| formula | space group | case | functional | remark | result |
|---|---|---|---|---|---|
| LaSc3(BO3)4 | C2/c | (11-1) surface, ending in O over 2 O | DFT (r2SCAN) | - | filled surface states above valence top 0.44 eV; empty surface states below conduction bottom 0.34 eV; tensile surface stress averaged over directions 1.7 N/m |
| N3O9Tm (1 0 1) surface | No. 14 | outermost layer O (out of NO3), subsurface O (out of NO), a half-occupied layer of O, N (out of NO), TmO, NO2 (out of NO3) and NO2 | r2SCAN+rVV10 | 4f levels left out | filled surface states above valence top 0.82 eV; empty surface states below conduction bottom 0.22 eV; tensile surface stress averaged over directions 0.4 N/m |
| Ba2FeO4 (0 1 0) surface | No. 14 | outermost layer BaO, subsurface BaO | r2SCAN+U | - | filled surface states above valence top 0.23 eV; tensile surface stress averaged over directions 0.1 N/m |
| O12WY6 (0001) surface | No. 148 | outermost layer 3 O, subsurface 3 O and 3 Y | DFT (r2SCAN) | - | filled surface states above valence top 0.19 eV; tensile surface stress averaged over directions 2.1 N/m |